Ge–O bond cleavage in GeCl3-OGeH3 (a cluster model of GeO2) by HF together with H3O⁺ in aqueous solution, 3 extra explicit H2O, [preassociated etchant] = 1 M, associative mechanism | ωB97M-V/SMD//B3LYP-D4 (remark: this method missed its lab check) | G_TS4 − ΣG(isolated reactants) at 25 °C (cleavage of the Ge–O bond and transfer of H) 41.2 kJ/mol | G_rel of the product complex (25 °C, reference: infinitely separated reactants) 30.5 kJ/mol
pristine RuAl(110), surface Ru atom (bonded to H, 6 Al and 4 Ru; level with the adsorbate-free surface's top heavy atom; one of 2 alike) beside reacted SiH3(NMe2) (split into C2H7NSi (on Al and Ru) and 2 × H (on Ru)), surface coverage 1.00 nm⁻² | r²SCAN ΔSCF on r²SCAN+rVV10 geometries (remark: its lab check passed, but had no case like this; its calibration, in a metal, may not carry over; other products may be lower) | Ru 3d5/2 BE (vs. EF, one-point calibration to experiment) 278.65 eV
AlEt3 adsorbed on bare amorphous InGaZnO4, coverage 0.86 per nm², reacted: split into AlC4H10 (on O) and C2H5 (on Ga), 1 Al-C bond opened | RPBE-D3//r²SCAN+rVV10 (remark: not checked against measurements; one small patch, and a learned potential made the glass; counts from the monomer, though the vapour can be largely dimers; other products may be lower) | reactive adsorption energy E_ads vs. gas-phase adsorbate (more negative = stronger binding) -3.70 eV
extra aluminum atom in phosphosilicate glass with a 1:8 P-to-Si ratio, net charge 0, mean of per-cell minimum-energy sites | PBEsol on r²SCAN geometries (remark: not checked against measurements; the glass is a bond-switching model; charge or spin leaves the guest in some cells) | heat of solution relative to bulk Al -0.99 eV | solution energy relative to an isolated Al atom -4.80 eV
aqueous cleavage of the Si-O bond of Si(CH(CH3)2)(OH)2-OSiH3 (a cluster model of a low-k film or a silane's monolayer) by OH⁻, explicit solvation by 3 further H2O, 1 mol dm⁻³ etchant, by an associative mechanism | PBE0-D3(BJ)/SMD//B3LYP-D4 (remark: this method missed its lab check) | reactant-complex free energy at 25 °C, referenced to the free reactants -11.1 kJ/mol | Gibbs free energy of the first transition state (Si-O bond formation) relative to the separated reactants at 25 °C 53.3 kJ/mol | ΔGIM relative to the sum of the isolated reactants (adduct intermediate, T = 25 °C) 41.7 kJ/mol | ΔG of TS2 vs. separated reactants (Si–O cleavage, 25 °C) 48.3 kJ/mol | G_rel of the product complex (25 °C, reference: infinitely separated reactants) -8.1 kJ/mol
(-111)-oriented monoclinic HfO2 after surface hydroxylation (2.3 × 10¹⁴ terminal and 2.3 × 10¹⁴ bridging OH groups/cm²), surface O atom (bonded to Hf, and to Ti of the adsorbate; accepting an H bond from O; level with the adsorbate-free surface's top heavy atom) beside the adsorbed product of the step O-H* + Ti(OiPr)4 → O-Ti(OiPr)3* + iPrOH, surface coverage 0.76 nm⁻² | r²SCAN on r²SCAN+rVV10 geometries (remark: the product may have lower forms) | ground-state partial charge on O from Bader analysis -1.15 e | Bader atomic charge q(O) in the core-hole final state, hole charge counted -0.72 e
amorphous SiO2 with 4.1 OH per nm², reaction O-H* + MoO2Cl2 → O-MoO2Cl* + HCl at a full inhibitor layer of 1,3-dimethylimidazol-2-ylidene (bound by IMe + H* → C5H9N2*; 0.7 per nm²), 1.45 nm² cell, gas at 10 Pa | transition-state theory on HSE06-D3(BJ)//r²SCAN+rVV10 (remark: not checked against measurements; includes a rearrangement of the surface; one patch of a glass that a learned potential made; the slab has a lower form; with estimated vibrations) | log10 of the site-normalised net rate (s⁻¹) at 250 °C, parallel reactions not considered 0.9 | log10 of the site-normalised net rate (s⁻¹) at 400 °C, parallel reactions not considered 1.9 | log10 of the site-normalised net rate (s⁻¹) at 550 °C, parallel reactions not considered 1.5
clean p(2×2)-reconstructed Si(100) surface with asymmetric (buckled) dimers after uptake of 6.8 H atoms/nm², removal of one surface atom as SiH(g), lateral cell area of 1.18 nm² | RPBE//r²SCAN+rVV10 (remark: not checked against measurements; an upper bound) | lowest removal energy found among the sites, with any ligands supplied by the surface 6.03 eV
CHCHCHCHCCHC adsorbed on Rh(111) | rev-vdW-DF2 | closest C(ads)–Rh(surf) contact 1.96 Å | longest C-C bond length in the adsorbate 1.46 Å
Pca2_1 Hf0.5Zr0.5O2 (001) slab in vacuum (6 cation layers), polar axis: c, cation order: alternating Hf/Zr planes, H2O uptake per face: 1 per 26 Å² cell, face labels: by as-cut polarization | HSE06 on r²SCAN+rVV10 geometries (remark: not checked against measurements; the film left that phase as it relaxed, and what it became depends on the search; sensitive to the arrangement of H) | E_vac(P+ face) − E_vac(P− face) 0.55 eV
copper in Fm-3m, C_i-N_i defect pair, 108-atom host supercell | r²SCAN | d(C–N) in the lowest-energy structure found 3.75 Å
hexagonal moly disilicide, Se at the Si position | r²SCAN with HSE06 band edges (remark: a charge may not be stable; this method missed its lab check) | most positive stable charge state 2 e